Crystal	Space group	System	Theory	Remark	Result
4H-SiC	-	substitutional gold impurity at the carbon site, 4H polytype, C(h) site, q = +1, no phonon-carrier scattering, defect concentration 1×10²⁰ cm⁻³, directionally averaged	PBEsol (partly with r2SCAN force constants) + T-matrix and Boltzmann transport	the same calculation in r2SCAN missed its lab check on dopants that give free carriers; from a small supercell, whose images affect the defect strongly	lattice thermal conductivity κ<sub>L</sub> at room temperature in the mass-only approximation for defect scattering 124 W m-1 K-1
Si	-	tungsten interstitial, neutral charge state, defect density 1×10²⁰ cm⁻³	PBEsol (partly with r2SCAN force constants) + T-matrix and Boltzmann transport	the same calculation in r2SCAN missed its lab check; from a small supercell, whose images affect the defect strongly	lattice thermal conductivity at room temperature with a boundary scattering length of 20 nm 9.33 W m-1 K-1; lattice thermal conductivity at room temperature with a boundary scattering length of 100 nm 14.6 W m-1 K-1; lattice thermal conductivity at room temperature with a boundary scattering length of 1000 nm 20.3 W m-1 K-1
cubic diamond (C)	-	substitutional molybdenum impurity, charge q = 0, 2S = 2, n<sub>def</sub> = 1×10²⁰ cm⁻³	HSE06 (partly with r2SCAN force constants) + T-matrix and Boltzmann transport	the same calculation in r2SCAN missed its lab check; leaves out scattering by the defect's spin or reorientation; from a small supercell, whose images affect the defect strongly	lattice thermal conductivity at room temperature with a boundary scattering length of 20 nm 62.4 W m-1 K-1; lattice thermal conductivity at room temperature with a boundary scattering length of 100 nm 165 W m-1 K-1; lattice thermal conductivity at room temperature with a boundary scattering length of 1000 nm 307 W m-1 K-1
rhombohedral ZnInGaO<sub>4</sub>	R3m	substitutional lithium impurity at the gallium site, ordered approximant, 1e20 defects/cc, each with charge -2, excl. free-carrier scattering, directional avg.	PBEsol (partly with r2SCAN force constants) + T-matrix and Boltzmann transport	the same calculation in r2SCAN missed its lab check on dopants that give free carriers; the real, disordered material conducts heat much less well	lattice thermal conductivity κ<sub>L</sub> at room temperature in the mass-only approximation for defect scattering 22.5 W m-1 K-1